Crystal  Symmetry  Theory  Maximum magnetic moment on an individual atom [μB]  Magnetic polarization J [T]  Unsigned degree of spin polarisation at EF [%]  Energy by which FM order is favored over the best competing order [meV per magnetic atom]
hexagonal Fe3Nb2Si  P6_3/mmc  DFT-r2SCAN  2.29  0.00  0.00  -23